DFT results

## vacancy-compensated Ca-doped Pca2₁ HfO<sub>2</sub>, Ca on 3.12% of cation sites and vacancies on 1.56% of O sites, uniform cation-plane-crossing switching path through Pbcm (oxygen crosses), (001) film, ε<sub>biax</sub> = -3%, one quasirandom Hf<sub>31</sub>CaO<sub>63</sub> cell
HSE06 on r²SCAN+rVV10 geometries results
calculated band gap (at the transition state): 4.8 eV

## H-MoSTe on WSe<sub>2</sub> (bilayer, AbA BaB, S-Mo-Te bottom to top), stacking written from the bottom layer up, anion sites capitalized, lattice mismatch fully accommodated by strain
DFT-LDA results
remark: not checked against measurements
calculated band gap: 0.3 eV